Calculated properties

| compound | symmetry | system | functional | result |
|---|---|---|---|---|
| tetragonal Ba$_2$HfO$_6$Pb | P4/mmm | at a pressure of 8 GPa | PW91 | V/N 14.9 Å³ per atom |
| Fe$_2$PSbSe$_6$ | - | 2D sheet | PBE | magnetization M 0.18 μB/atom |